When the etch step (*Si)SiF3 + HCl(g) → *SiH + SiClF3(g) (HCl breaking the last Si-Si back bond; once the site has reacted with 2 F2) on dimerized Si(100)-(2×1) with one terminal Si-F bond per dimer atom (cell area 1.18 nm²) is calculated with HSE06-D3(BJ)//r2SCAN+rVV10 with a CCSD(T) cluster correction (remark: r2SCAN+rVV10 missed its lab check on barriers), the activation energy from the adsorbed state is 2.03 eV, the transition-state energy relative to the separated reactants is 1.90 eV and the overall E$_a$ (max. rise from any state to a later one, incl. desorption) is 2.03 eV.
When polar orthorhombic (Pca21) Hf0.5Zr0.5O2 with Y on 12.5% of the cation sites and compensating vacancies on 3.12% of the O sites ((111) film at 0% biaxial strain, one quasi-random Hf14Zr14Y4O62 cell) is calculated with r2SCAN+rVV10, the density (ρ) is 7.761 g cm⁻³ and the effective IR-active phonon frequency is 286 cm⁻¹.
We ran HSE06 on r2SCAN geometries on an O atom (bonded to 4 Zn; 3.31 Å from the defect) at an O vacancy holding two H (charge +2; as one H on metal and a hydroxyl; the missing O was bonded to 2 Ga and 1 Zn; nearest metals Ga at 1.8 Å, Ga at 1.9 Å, Zn at 2.3 Å, Zn at 2.7 Å and Zn at 3.6 Å) in Ga-Zn-O in the amorphous phase (Ga:Zn at. ratio 1:2) (remark: such values missed their lab check; a learned potential made the glass) and found that its ¹⁷O QCC (C_Q) is 3.82 MHz.
When the gas-phase dissociative electron attachment e⁻ + SiMe3(OtBu) → SiMe3⁻ + OtBu is calculated with PBE0-D3(BJ)//ωB97X-D3(BJ) (remark: not checked against measurements), the 0 K thermochemical limit for the reaction is 4.06 eV.
When an O atom (neighbours In at 2.08 Å (which has 5 O), In at 2.11 Å (6 O), In at 2.16 Å (5 O)) in amorphous In-Ga-Zn oxide (In:Ga:Zn = 3:1:1) (defect-free, quenched sample 3, 1 eV broadening, energy scale calibrated to ZnO's measured peak) is calculated with r2SCAN with half a core hole (remark: such values missed their lab check; a learned potential made the glass), the O K-edge onset energy (σ = 0.25 Mb) is 531.25 eV, the center of mass of the O K-edge XAS spectrum between 528 and 548 eV is 538.17 eV, the position of the 1st of 3 absorption peaks at the O K edge is 533.1 eV, the E$_{peak}$ (O K-edge XAS, 2nd of 3 peaks) is 536.9 eV and the energy of the 3rd of 3 peaks in the O K-edge XAS spectrum is 543.7 eV.
We ran harmonic transition-state theory on RPBE//rev-vdW-DF2 on the reaction Al(EtCp)I2* → Al(EtCp)I* + I* on Al/Co-terminated CoAl(110) (remark: a bond is so stretched that an adsorbate may be little more than its pieces; the barrier may be far too high, as the path may not begin at the reactant's lowest pose) and found that its log10 of the forward rate constant in s⁻¹ at 200 °C is 3.1, its log10 of the forward rate constant in s⁻¹ at 300 °C is 4.7 and its log10 of the forward rate constant in s⁻¹ at 400 °C is 5.8.
When the (31$\bar{4}$3) twin grain boundary in hcp zirconium is calculated with PBEsol + Landauer transport (remark: the same calculation in r2SCAN missed its lab check; may depend on the cell's size), the specific resistance is 3.04 fΩ m², the ⟨R⟩, average electron reflection probability is 62.0 % and the areal Landauer conductance is 0.2037 ×10¹⁵ S/m².
We ran LDA on r2SCAN+rVV10 geometries on a ferroelectric Pca2_1 Hf$_{0.5}$Zr$_{0.5}$O$_2$(001) film sandwiched between Mo(110) electrodes under short-circuit conditions (8 cation planes thick, ordered alloy, bcc Mo strained to fit the film, abrupt single-domain model, polarization counted from cubic fluorite, with 1 O removed for each outermost cation at its top interface, at the bottom electrode) (remark: the same calculation in r2SCAN+rVV10 missed its lab check; includes any change in the interface's bonding) and found that its n-type Schottky barrier for P away from the electrode relative to P toward it is -0.09 eV.
When a surface O atom (bonded to 3 Zr, and to Zr of the adsorbate; 0.9 Å below the adsorbate-free surface's top heavy atom) beside the adsorbed product of the step O-Zr(C5H5)(NMe2)2* + O3 → O-Zr(NMe2)2(C5H5O3)* (earlier: ZrCp(NMe2)3 binds at O-H and loses NMe2 as HNMe2) on hydroxylated m-ZrO$_2$($\bar{1}$11) slab with 4.5 bridge-bonded OH per nm² of surface (areal coverage of 0.75 per square nanometer) is calculated with PBEsol ΔSCF on r2SCAN+rVV10 geometries (remark: its lab check passed, but had no case like this; the product may have lower forms), the binding energy E$_b$ of the oxygen 1s level with respect to the vacuum level of the surface without adsorbates (calibrated to one measured line) is 534.82 eV and the O 1s CLS relative to the substrate component is -0.01 eV.
We ran DD-r2SCAN on a F–vacancy defect pair (F$_{\mathrm{O}}$–v$_{\mathrm{Ga}}$) in beta-Ga$_2$O$_3$ (lowest-energy configuration for each charge state) (remark: the supercell may bias an open shell's anisotropy; not checked against measurements) and found that its biaxial strain coefficient of the formation energy ((001) plane, tensile strain positive) in charge state -1, Fermi energy at the valence-band maximum is 157 meV/% and its formation energy change per unit tensile strain under [100] uniaxial stress, q = -1, E$_F$ at the valence band maximum is -3 meV/%.
We ran harmonic transition-state theory on r2SCAN+rVV10//rev-vdW-DF2 on the reaction C2* → 2 C* on Al/Sc-terminated Al3Sc(111) (remark: the same calculation in rev-vdW-DF2 missed its lab check on barriers; an adsorbed atom has sunk below the surface) and found that its log10 of the site-normalized backward rate constant in s⁻¹ at unit coverages, 300 °C is -2.9.
When solid Tl(Me)3 (molecular crystal, space group P-1) is calculated with PBE0-D4//rev-vdW-DF2 (remark: the same calculation in rev-vdW-DF2 missed its lab check on differences between like compounds), the ΔE$_{sub}$ (static, no vibrations) is 66.8 kJ mol⁻¹, the solid-to-gas enthalpy change at 298 K is 59.5 kJ mol⁻¹ and the dispersion component (D4) of the static energy of sublimation is 57.2 kJ mol⁻¹.
When gaseous Li(OH)⁻ (doublet, anion of: hydroxolithium) is calculated with ωB97X-D3(BJ) (remark: more diffuse functions might bind the anion more), the Hirshfeld charge q(Li) is -0.39 e, the Hirshfeld charge on the OH ligand is -0.61 e, the Hirshfeld spin density on Li is 0.99 and the sum of Hirshfeld spin populations on O and H of the hydroxo ligand is 0.01.
When the gas-phase reaction BiH2(NEtMe) → BiH2 + NEtMe is calculated with a collision-limit estimate on r2SCAN-D4//PBE0-D3(BJ) (remark: not checked against measurements), the log10(k∞,max/s⁻¹) at 200 °C is 3.1, the log10(k∞,max/s⁻¹) at 300 °C is 5.7 and the log10(k∞,max/s⁻¹) at 400 °C is 7.6.
When the aqueous cleavage of the Si-N bond of Si(NHSiH3)2(OH)-NHSiH3 (a cluster model of silicon nitride) by NH2OH (by its O) (with 3 extra explicit water molecules and 1 M etchant, via an associative route) is calculated with r2SCAN-D4/SMD//B3LYP-D4 (remark: this method missed its lab check), the complexation free energy at 25 °C (reactant complex minus separated reactants) is 12.8 kJ mol⁻¹, the Gibbs free energy change at 25 °C from the separated reactants to transition state 1 (Si-O bond-forming step) is 51.0 kJ mol⁻¹, the relative Gibbs energy of intermediate 1 (adduct, 25 °C, separated reactants = 0) is 50.7 kJ mol⁻¹, the Gibbs free energy of the second transition state (H transfer) relative to the separated reactants at 25 °C is 52.2 kJ mol⁻¹, the relative Gibbs energy of the adduct INT2 (25 °C, separated reactants as zero) is 28.7 kJ mol⁻¹ and the Gibbs energy ΔG at 25 °C of the third intermediate (an adduct) referenced to infinitely separated reactants is 28.8 kJ mol⁻¹.
We ran DFT (r2SCAN) on S at the Σ7 (321)[-111] symmetric tilt grain boundary in fcc Cu (substituting for Cu 1.1 Å from the boundary plane, one solute atom per 0.96 nm²) (remark: this method missed its lab check) and found that its solute binding energy relative to a substitutional site in bulk Cu, negative if bound is -0.74 eV.
When a N–H defect pair (N$_{\mathrm{O}}$–H$_{\mathrm{i}}$) in monoclinic HfO$_2$ (O site in a shell of 3 Hf, mean radius 2.08 Å, charge states +3 and +2 with net moments of 1 μB and 0 μB respectively, the +2 state being metastable) is calculated with hybrid DFT (HSE06) (remark: one charge is never the lowest (negative U); it has rearranged away from the named sites; the pair isn't bound at some charges; such barriers missed their lab check, and real ones can be far lower), the Marcus barrier for electron capture in charge state +3 is 0.84 eV.
We ran r2SCAN+rVV10 on r2SCAN geometries on an extra Ga atom in organosilicate glass (SiCOH) with one methyl group to each Si (average of the lowest-energy sites of the cells) (remark: not checked against measurements; the glass is a bond-switching model) and found that its (0/+) CTL above the VBM is 3.90 eV.
When chlorine interstitial (Cl_i) in a-InGaZnO$_4$ quenched at a rate of 3 K/ps (at a site where it relaxes in charge state -1 to a chloride ion with one Cl–Ga bond of 2.56 Å and two Cl–Zn bonds of 2.78 and 2.79 Å, Fermi level at the CBM, relative to ½Cl$_2$) is calculated with hybrid DFT (HSE06) (remark: a learned potential made the glass; not checked against measurements; one site in one model), the energy required to form the defect in charge state -1 is -0.63 eV.
We ran HISS on substitutional N at the O site in a-InGaZnO with In:Ga:Zn = 2:1:1 (remark: a learned potential made the glass; not checked against measurements, and a related check on crystals missed; a single hole may be bound too weakly) and found that its standard deviation over sites of the effective correlation energy U is 0.77 eV.
When the reaction H2O → OH* + H* (dissociative adsorption) on (0001)-oriented Ru surface carrying 25% of a monolayer of O in hcp hollows with 2×2 ordering (1.01 nm² supercell) is calculated with transition-state theory on RPBE//r2SCAN+rVV10 (remark: r2SCAN+rVV10 missed its lab check on barriers), the decadic logarithm of the rate per available site in 1/s, from the gas phase over the barrier, at 1 Torr and 100 °C is -3.3, the decadic logarithm of the rate per available site in 1/s, from the gas phase over the barrier, at 1 Torr and 200 °C is -2.1, the decadic logarithm of the rate per available site in 1/s, from the gas phase over the barrier, at 1 Torr and 300 °C is -1.3, the decadic logarithm of the rate per available site in 1/s, from the gas phase over the barrier, at 1 Torr and 400 °C is -0.7, the log10 of the rate constant in s⁻¹ from the adsorbed state at 100 °C is 3.5 and the log10 of the rate constant in s⁻¹ from the adsorbed state at 200 °C is 5.5.
We ran DD-r2SCAN on a Co substitutional (Co$_{\mathrm{Ge}}$) in Ge (lowest-energy configuration for each charge state) and found that its relaxation volume ΔV$_{rel}$ of the -2 charge state, Fermi energy at the valence band edge is -1.3 Å^3, its relaxation volume ΔV$_{rel}$ of the -2 charge state, Fermi energy at the conduction band edge is -16.8 Å^3, its biaxial strain coefficient of the formation energy ((001) plane, tensile strain positive) in charge state -2, Fermi energy at the valence-band maximum is 8 meV/% and its formation energy change per unit tensile strain under [110] uniaxial stress, q = -2, E$_F$ at the valence band maximum is 4 meV/%.
When Cl on O's site in amorphous In-Zn oxide (In:Zn = 2:1) (mean over sites) is calculated with HISS (remark: a learned potential made the glass; not checked against measurements; some sites trap no further electrons; some of its traps are shallow in r2SCAN, and may ionise in a larger cell), the (−/+) CTL below the CBM is -0.81 eV.
When the reaction Ta((CH3)3CN)(N(CH3)2)(NH2)* → Ta((CH3)3CN)(NH2)* + N(CH3)2* on N-terminated ε-TaN(10-11) is calculated with r2SCAN+rVV10//rev-vdW-DF2 (remark: the same calculation in rev-vdW-DF2 missed its lab check), the activation energy from the adsorbed reactant is 0.99 eV.
We ran DFT (PBEsol) on Sc-doped wurtzite GaN with Sc on 41.7% of cation sites ((0001) monodomain film, in-plane biaxial strain +3%, a single quasi-random Ga$_{28}$Sc$_{20}$N$_{48}$ configuration) (remark: the same calculation in r2SCAN+rVV10 missed its lab check) and found that its d$_{33}$,f along the film normal is 26.90 pm/V.
When a Mg-for-Sn substitution (Mg$_{\mathrm{Sn}}$) in rutile SnO$_2$ in No. 136 (charge +1, spin 3/2, about Cs symmetry, nucleus: O with 2 Sn at 2.16 to 2.18 Å and 1 Mg at 2.22 Å, with the most spin, mean of 3 alike) is calculated with PBEsol on HSE06 geometries (remark: a lower, rearranged state exists; the ground state is unsure; not a gapped ground state in this method), the ¹⁷O isotropic hyperfine coupling constant is -7.53 MHz, the ¹⁷O anisotropic HFCC A$_{aniso}$ (A∥ = A$_{iso}$ + 2A_aniso) is -27.9 MHz, the C$_Q$(¹⁷O) is -6.44 MHz and the Voronoi atomic spin population ρ is 0.619 electrons.
We ran r2SCAN+rVV10 on a Co atom (bonded to 5 C, and to 3 Ir of the surface) of intact adsorbed CoCp2 on uncovered (111) face of iridium (areal coverage of 0.98 per square nanometer) (remark: partly dissociated, with a bond stretched by over 18%) and found that its minimum bond distance r$_{min}$(Co–C) is 1.95 Å, its distance from Co to its farthest bonded C neighbor is 2.09 Å, its minimum adsorbate–substrate bond length d(Co–Ir) is 2.48 Å, its maximum Co–Ir bond distance to the substrate is 2.61 Å and its height along the surface normal, measured from the adsorbate-free slab's topmost heavy atom is 2.1 Å.
We ran scalar-relativistic r2SCAN on the Li–As pair (neutral atoms, isolated) (for the lowest state found, signed by the polarity of the arsenic end) and found that its dipole moment at a separation of 0.8 Å is -1.40 D, its dipole moment at a separation of 0.9 Å is -1.42 D, its dipole moment at a separation of 1 Å is -1.46 D, its dipole moment at a separation of 1.1 Å is -1.55 D, its dipole moment at a separation of 1.2 Å is -1.68 D and its dipole moment at a separation of 1.3 Å is -1.88 D.
We ran HSE06-D3(BJ)//r2SCAN+rVV10 with a ωB97M-V cluster correction on the etch step (*Ge)2(*GeH)Si(OH) + H2O(g) → (*Ge)(*GeH)Si(OH)2 + *GeH (H2O breaking the Si-Ge back bond) on Si$_{0.5}$Ge$_{0.5}$(100)-(2×1):H (one H per dimer atom) (at the Si atom initially bonded to one O (1.66 Å) and three Ge (2.39, 2.39, 2.46 Å), 2.39 Å bond cleaved, 1.22 nm² surface cell) (remark: r2SCAN+rVV10 missed its lab check on barriers; one random arrangement of the alloy) and found that its activation energy from the adsorbed state is 1.49 eV, its transition-state energy relative to the separated reactants is 1.01 eV and its backward activation energy E$_a$,b is 1.36 eV.
When a surface O atom (bonded to 2 Al, and to Al of the adsorbate; accepting an H bond from O; 1.3 Å below the adsorbate-free surface's top heavy atom) beside reacted Al(NMe2)3 (turned into C6H19AlN3 (with H from the slab, on Al and O)) on amorphous Al$_2$O$_3$ surface at a coverage of 7.2 OH per nm² (areal coverage of 0.90 per square nanometer) is calculated with HSE06 ΔSCF on r2SCAN+rVV10 geometries (remark: its lab check passed, but had no case like this; one small patch, and a learned potential made the glass; the surface is metastable, as it has a lower form; other products may be lower), the binding energy E$_b$ of the oxygen 1s level with respect to the vacuum level of the surface without adsorbates (calibrated to one measured line) is 536.12 eV and the O 1s CLS relative to the substrate component is 0.12 eV.
We ran HSE06 + Boltzmann transport with a constant mean free path on γ-ZrH in No. 131 (r2SCAN-relaxed structure) (remark: not checked against measurements) and found that its Δρ$_⊥$/ρ$_0$ (orbital, averaged over three axes, Bλ = 100 T·nm) is 1.4 %, its Δρ$_⊥$/ρ$_0$ (orbital, averaged over three axes, Bλ = 1000 T·nm) is 43 %, its three-axis-averaged longitudinal orbital magnetoresistance at Bλ = 100 T·nm is 0.27 % and its three-axis-averaged longitudinal orbital magnetoresistance at Bλ = 1000 T·nm is 7.0 %.
When the conversion of aqueous [Hg(NH$_3$)(H$_2$O)$_5$]²⁺ to [Hg(NH$_3$)(OH)(H$_2$O)$_2$]⁺ and H⁺ accompanied by loss of 2 H$_2$O molecules is calculated with ωB97M-V/C-PCM//B3LYP-D4 with no outer waters and a literature proton hydration energy (remark: the same calculation in ωB97M-V/SMD missed its lab check), the acid dissociation constant (pKa) at 25 °C is -4.2.